First-principles data

With r2SCAN, we obtain for DB_As + F (As back-bonded to 2 Ga and 1 In) near the Al2O3/In0.5Ga0.5As(110) interface (1.0 Å into the In0.5Ga0.5As from interface 2, the lower (110) face of In0.5Ga0.5As against Al2O3) (remark: one site in one model; the site was built around H, so may be tight; a lower structure may be missing; the passivant doesn't stay bonded at the defect; the defect moves or rebonds away from this site; its depth differs with its charge; not checked against measurements) a binding energy (positive if bound) relative to interstitial F 8.0 Å into the In0.5Ga0.5As (Fermi level at the VBM of In0.5Ga0.5As) of 0.15 eV.